Computed values

DFT (r2SCAN) gives the oxygen-germanium pair (O_{N}–Ge_{Si}) in beta-Si3N4 [P6_3/m] (defect charge +1, at the N position coordinated by 3 silicon atoms at 1.73 Å) a Bader charge of N (mean over 2 atoms 3.1 Å from the defect's centre) of -2.33 e, a Bader charge of N (mean over 2 atoms 3.5 Å from the defect's centre) of -2.33 e and a Bader charge of N (one atom 3.6 Å from the defect's centre) of -2.33 e. r2SCAN on r2SCAN+rVV10 geometries gives an N atom (in C11H24N3Zr; bonded to 2 C and Zr; N-C 1.44 Å, N-Zr 2.08 Å) of reacted ZrCp(NMe2)3 (turned into C11H24N3Zr (with H from the slab, on O)) on amorphous SiO2 surface at a coverage of 4.1 OH per nm² (surface coverage 0.69 nm⁻²) (remark: one small patch, and a learned potential made the glass; the surface is metastable, as it has a lower form; other products may be lower) a Bader charge of N (ground state) of -1.28 e, a Bader charge of N (with the core hole, counting its charge) of -1.21 e and an adsorbate's gain of Bader electrons with the core hole (which overstates the charge transfer) of 0.07.